an interstitial O2 molecule in amorphous InGaZnO4, at a site beside a void where it rests at charge 0 as a triplet O2 molecule, with O bonded to Zn at 2.47 Å, and O bonded to In at 2.52 Å, In at 2.59 Å / HSE06 (relaxed in HSE06) (remark: a learned potential made the glass; not checked against measurements, and a related check on crystals missed; one site in one model) / E_CBM - E(0/-2) 0.81 eV